Computed values

Compound	Case	Functional	Remark	Result
bare In0.5Ga0.5As(110)	surface In atom (bonded to 3 As, and to Cl of the adsorbate; 0.5 Å below the adsorbate-free surface's top heavy atom) beside intact adsorbed MoO2Cl2, coverage 0.69 per nm²	r²SCAN ΔSCF on r²SCAN+rVV10 geometries	its lab check passed, but had no case like this; the alloy is an ordered stand-in	ΔE_B(In 3d5/2) relative to the substrate line 0.20 eV; In 3d5/2 initial-state shift vs. the substrate line -0.02 eV; final-state component of the In 3d5/2 CLS (referenced to the substrate line) 0.22 eV
OH-terminated bixbyite In2O3(111) with a bridging OH density of 3.4 nm⁻²	surface In atom (bonded to 4 O, and to Cl of the adsorbate; 1.6 Å below the adsorbate-free surface's top heavy atom) beside reacted HfCl4 (split into Cl3Hf (on In and O) and Cl (on In)), adsorption density 0.56 nm⁻²	HSE06 ΔSCF on r²SCAN+rVV10 geometries	its lab check passed, but had no case like this; other products may be lower	ΔE_B(In 3d5/2) relative to the substrate line 0.54 eV
hydroxylated hexagonal La2O3(0001) with a surface OH concentration of 10.0 × 10¹⁴ cm⁻²	In atom (in C2H6In; bonded to 2 C, and to 2 O of the surface) of the adsorbed product of the step O-H* + InMe3 → O-InMe2* + CH4, adsorption density 0.83 nm⁻²	PBEsol ΔSCF on r²SCAN+rVV10 geometries	not checked against measurements; one of several forms of this termination; the surface is metastable, as it has a lower form; the product may have lower forms; a little less sure, as it converged slowly	indium 3d5/2 core-electron binding energy relative to that of In bonded to 3 C in an isolated In(CH₃)₃ molecule -2.37 eV
bare, unpassivated (110) InP	surface In atom (bonded to 3 P, and to In of the adsorbate; level with the adsorbate-free surface's top heavy atom) beside reacted InMe3 (split into C2H6In (on In and P) and CH3 (on P)), adsorption density 0.68 nm⁻²	r²SCAN ΔSCF on r²SCAN+rVV10 geometries	its lab check passed, but had no case like this; other products may be lower	ΔE_B(In 3d5/2) relative to the substrate line -0.55 eV; In 3d5/2 initial-state shift vs. the substrate line -0.65 eV; final-state component of the In 3d5/2 CLS (referenced to the substrate line) 0.10 eV